Simulation summary

ωB97M-V//ωB97X-D3(BJ) predicts that gaseous CrCp(OH) (name: (cyclopentadienyl)(hydroxo)chromium) has a Cr 3d character of the excess-electron orbital in the relaxed anion of 70 %, a C 2p character of the excess-electron orbital in the relaxed anion of 18 %, an O 2p character of the excess-electron orbital in the relaxed anion of 9 % and a r_rms of the extra electron's orbital in the relaxed anion of 1.5 angstrom.